| Compound | Symmetry | Theory | Equilibrium volume predicted by a machine-learned interatomic potential [Å³ per atom] | E_f (MLIP energies, MLIP-relaxed geometries) [eV/atom] | MLIP energy above competing phases (MLIP-relaxed structures) [meV per atom] |
|---|---|---|---|---|---|
| V₂AgO₅ | #85 | the learned potential PET-OMATPES, at its own relaxed structure and not DFT's | 15.06 | -2.009 | 104 |
| Sn₂InSr₂N₅ | #8 | the learned potential PET-MAD, at its own relaxed structure and not DFT's | 14.95 | -0.310 | 80 |
| Rb2Co3As2O9 | P321 | the learned potential PET-OMATPES, at its own relaxed structure and not DFT's | 15.50 | -1.380 | 135 |
| Lu₂KF₇ | #65 | the learned potential PET-MAD, at its own relaxed structure and not DFT's | 14.49 | -4.146 | 36 |
| NiNbSe3 | C2/m | the learned potential PET-OMATPES, at its own relaxed structure and not DFT's | 21.74 | -0.703 | 48 |
| KAg5F4 | C2/m | the learned potential PET-MAD, at its own relaxed structure and not DFT's | 16.73 | -1.296 | 40 |
| Pb₁₅Mn₂S₃ | #166 | the learned potential PET-OMATPES, at its own relaxed structure and not DFT's | 27.90 | -0.250 | 31 |
| CrVSiP | #11 | the learned potential PET-OMATPES, at its own relaxed structure and not DFT's | 13.12 | -0.469 | 156 |
| BiCdMn | #129 | the learned potential PET-OMATPES, at its own relaxed structure and not DFT's | 23.75 | -0.029 | 54 |
| WFeB3 | Cmcm | the learned potential PET-OMATPES, at its own relaxed structure and not DFT's | 9.02 | -0.114 | 198 |
| CuLaRbTe₃ | #12 | the learned potential PET-MAD, at its own relaxed structure and not DFT's | 34.60 | -1.159 | 71 |
| Ir₂Rh₂B | #156 | the learned potential PET-MAD, at its own relaxed structure and not DFT's | 12.62 | -0.142 | 64 |
| Sn₅Ni₂K₅As₆ | #156 | the learned potential PET-OMATPES, at its own relaxed structure and not DFT's | 27.36 | -0.438 | 49 |
| Rb3Mn4F13 | I4/mmm | the learned potential PET-OMATPES, at its own relaxed structure and not DFT's | 13.78 | -2.956 | 76 |
| BeEuCaO₃ | #40 | the learned potential PET-OMATPES, at its own relaxed structure and not DFT's | 12.72 | -2.954 | 138 |
| FeBi₂O₂I₂F₂ | #139 | the learned potential PET-OMATPES, at its own relaxed structure and not DFT's | 21.67 | -1.430 | 97 |
| MnLiF₄ | #1 | the learned potential PET-OMATPES, at its own relaxed structure and not DFT's | 17.90 | -2.905 | 103 |
| Sc₁₆Ge₇C₆ | #81 | the learned potential PET-MAD, at its own relaxed structure and not DFT's | 16.79 | -0.671 | 186 |
| YMnV2O6 | Pmn21 | the learned potential PET-OMATPES, at its own relaxed structure and not DFT's | 10.55 | -2.825 | 28 |
| GeNF | Iba2 | the learned potential PET-MAD, at its own relaxed structure and not DFT's | 14.61 | -1.151 | 22 |
| Co₄LuLi | #216 | the learned potential PET-OMATPES, at its own relaxed structure and not DFT's | 13.59 | -0.098 | 45 |
| Cu₄Nd₃Li₉ | #123 | the learned potential PET-OMat, at its own relaxed structure and not DFT's | 20.28 | -0.043 | 45 |
| AlCuMn₂Ba₂P₄ | #115 | the learned potential PET-OMATPES, at its own relaxed structure and not DFT's | 20.81 | -0.922 | -35 |
| PdLiAs | #194 | the learned potential PET-MAD, at its own relaxed structure and not DFT's | 15.12 | -0.572 | 57 |
| Be₂Os₂U | #129 | the learned potential PET-OMATPES, at its own relaxed structure and not DFT's | 14.63 | -0.094 | 238 |
| Ir₂NaO₄H | #11 | the learned potential PET-MAD, at its own relaxed structure and not DFT's | 10.27 | -0.958 | 118 |
| CsIr4Ge4 | I4/m | the learned potential PET-MAD, at its own relaxed structure and not DFT's | 19.22 | -0.235 | 110 |
| CoCuCs₃O₅ | #4 | the learned potential PET-OMATPES, at its own relaxed structure and not DFT's | 21.49 | -1.253 | 45 |
| Cu₂Ba₅B₂O₁₀ | #1 | the learned potential PET-MAD, at its own relaxed structure and not DFT's | 18.16 | -2.436 | 122 |
| GaRbO₂ | #64 | the learned potential PET-MAD, at its own relaxed structure and not DFT's | 17.42 | -2.005 | 7 |
| IrCrGaO₆ | #102 | the learned potential PET-OMATPES, at its own relaxed structure and not DFT's | 10.10 | -1.588 | 18 |
| Y13Ni2Zn3 | Immm | the learned potential PET-OMATPES, at its own relaxed structure and not DFT's | 27.17 | -0.197 | 46 |